Task: estimate the LAK result for monoclinic Sn₂GeSi₄C₃ in Cm (remark: doubtful: it includes the strain energy of another functional's geometry).
Answer: energy of mixing from Sn3Si4C3 and Ge3Si4C3 in the Cm structure 16.78 meV/atom